| formula | symmetry | case | functional | remark | result |
|---|---|---|---|---|---|
| H-loss channel forming Fe(CO)4⁻ in DEA to gaseous FeH(CO)4 | - | - | ωB97M-V//ωB97X-D3(BJ) | not checked against measurements | thermodynamic threshold energy at 0 K 0.65 eV |
| gas-phase ion-pair formation e⁻ + CoCl2(NCMe) → CoCl2⁻ + MeCN⁺ + e⁻ | - | NCMe: acetonitrile | PBE0-D3(BJ)//ωB97X-D3(BJ) | not checked against measurements | thermodynamic threshold energy at 0 K 10.27 eV |
| α-cristobalite SiO2(101) with 4.9 single silanols per nm² | - | band of the Si-O stretch of OH bonded to Si (mixed with the motion of the slab's own bonds; the higher in wavenumber of 2 such; one mode per cell) at the reacting site after the step O-H* + SiMe2(NMe2)2 → O-SiMe2(NMe2)* + HNMe2, 1.6 nm² cell | r²SCAN+rVV10 | the product may have lower forms | mean bond length ⟨r⟩ of the stretching bonds 1.616 Å; interatomic force constant along the bond axis, from the Cartesian Hessian 26.7 eV/Å²; relative weight of the specified vibration in the band 72 % |
| bare a-InGaZnO4 surface | - | surface Zn atom (bonded to 3 O, and to N of the adsorbate; 1.6 Å below the adsorbate-free surface's top heavy atom) beside reacted SiH(NMe2)3 (split into C6H18N3Si (on O and Zn) and H (on Ga)), adsorption density 0.86 nm⁻² | PBEsol ΔSCF on r²SCAN+rVV10 geometries | its lab check passed, but had no case like this; one small patch, and a learned potential made the glass; other products may be lower | ΔE_B(Zn 2p3/2) relative to the substrate line 0.09 eV |
| reaction IrCl3* + Si* → IrCl2* + SiCl* on Si-terminated IrSi(011) (axes b < a < c) | - | - | r²SCAN+rVV10//rev-vdW-DF2 | the same calculation in rev-vdW-DF2 missed its lab check; a bond is so stretched that an adsorbate may be little more than its pieces; the surface itself rearranges; a lower path, on which other bonds change too, may exist; the path may not begin at the reactant's pose | activation barrier from reactants adsorbed at infinite separation 0.46 eV |
| hafnium(III) nitride (HfN) | Fm-3m, No. 225 | nickel hopping between interstitial positions | PBEsol on r²SCAN geometries | not checked against measurements | barrier to long-range 3D migration 0.52 eV; solution energy at the highest saddle point, relative to bulk Ni 6.97 eV; true interstitial energy above the ground-state configuration on a host lattice site 0.02 eV; E_m for the direct interstitial mechanism, solute never residing on a host site 0.50 eV |
| Pd(100) with subsurface interstitial H | - | most stable subsurface site at depths of 2.15 to 4.3 Å, 1.6 H per nm² | rev-vdW-DF2 | - | signed vertical distance of H above the clean slab's top atoms -3.86 Å; closest hydrogen–palladium contact distance 1.97 Å; q_Bader(H) -0.01 e |
| zinc-blende SiGe | F-43m, No. 216 | H(i) center, an ordered alloy, charge 0, spin 1/2, about C3v symmetry, nucleus: Si with 4 Ge at 2.40 to 2.41 Å, 6.11 Å from the atom with the most spin, mean of 3 alike | hybrid DFT (HSE06) | this charge is never the stable one; probably depends on the cell's size; sensitive to the k-mesh | site spin magnetisation (Voronoi-cell integration) 0.011 electrons; site-projected net spin of p character (PAW sphere) 0.004 electrons |
| monoclinic hafnium(IV) oxide | - | Sn(Hf)-N(i) associate, in the q = +3 charge state | DFT (r2SCAN) | - | Bader charge of O (mean over 2 atoms 2.1 Å from the defect's centre, the 3rd highest in value of 3 sorts there) -1.27 e; q_Bader(O) for one atom at 2.1 Å from the defect center (2nd highest in value of 3 site types there) -0.88 e; Bader charge of one O atom 2.1 Å from the defect center (highest of 3 distinct values at that distance) -0.82 e; Bader charge of one O atom 2.2 Å from the defect center (lower value of the 2 types at that distance) -1.32 e; Bader charge on a single O atom at 2.2 Å from the defect centre, the higher of 2 distinct values there -0.88 e; Bader charge of one O atom 2.3 Å from the defect center -1.34 e |
| bare ruthenium(0001) | - | reaction Ta(NMe2)5 → C10H29N5Ta* + H* (by C-H scission; Ta(NMe2)5 = pentakis(dimethylamido)tantalum) at a full inhibitor layer of butanethiol (bound by BuSH → C4H9S* + ½ H2; 5.7 per nm²), less one molecule per cell,, 1.57 nm² supercell | rev-vdW-DF2//r²SCAN+rVV10 | not checked against measurements; from a constrained structure, not a true saddle | transition-state energy referenced to the reactants at infinite separation 4.14 eV; ΔE‡ (from the adsorbed state) 4.75 eV; inhibitor-induced shift in transition-state energy (inhibited minus uninhibited surface, each at its best site) 5.60 eV |
| Al3Sc(111) slab with Al/Sc termination and an adsorbed layer of Al atoms | - | surface cell area 1.16 nm² | r²SCAN+rVV10//rev-vdW-DF2 | not checked against measurements; lies above a mixture of thinner and denser layers in rev-vdW-DF2 | mean formation energy per adsorbate under Al-rich conditions (μ_Al of the bulk solid) at 3.4 nm⁻² 0.22 eV; mean formation energy per adsorbate under Al-rich conditions (μ_Al of the bulk solid) at 5.2 nm⁻² 0.13 eV; mean formation energy per adsorbate under Al-rich conditions (μ_Al of the bulk solid) at 6.9 nm⁻² 0.07 eV; mean formation energy per adsorbate under Al-rich conditions (μ_Al of the bulk solid) at 8.6 nm⁻² 0.01 eV; mean formation energy per adsorbate under Al-rich conditions (μ_Al of the bulk solid) at 10.3 nm⁻² 0.01 eV; mean formation energy per adsorbate under Al-rich conditions (μ_Al of the bulk solid) at 12.1 nm⁻² 0.00 eV |
| osmium (Os) | P63/mmc, No. 194 | unsupported 2.38-nm-thick nanosheet with (0001) faces, made, 11 ML, T = 300 K, I ∥ [11-20] | DFT (r2SCAN) | not checked against measurements | conductance per unit width in the ballistic limit (Fermi energy shifted by -0.2 eV) 38.5 G₀/nm; conductance per unit width in the ballistic limit (Fermi energy shifted by -0.1 eV) 38.1 G₀/nm; conductance per unit width in the ballistic limit (Fermi energy shifted by +0.1 eV) 38.4 G₀/nm; conductance per unit width in the ballistic limit (Fermi energy shifted by +0.2 eV) 38.7 G₀/nm |